## Ti$_{3}$WRu$_{2}$ (space group No. 123)
hybrid DFT (HSE06) results
calculated band gap: 0.00 eV

## Pu$_{2}$O$_{3}$ (space group No. 164), (10$\bar{1}$1) face, 8.5 Å film
DFT (PBEsol) results
largest spin moment on one atom: 4.150 μB

## In$_{2}$Ga$_{2}$NSb$_{3}$ (space group No. 5), S-on-N substitution, 1 in 4
r2SCAN+SOC results
remark: doubtful: it includes the strain energy of another functional's geometry
substitution energy: -1.14 eV

## Sc$_{2}$FeAg (space group No. 123)
PET-OMat-S (machine-learned potential) results
bulk modulus: 80 GPa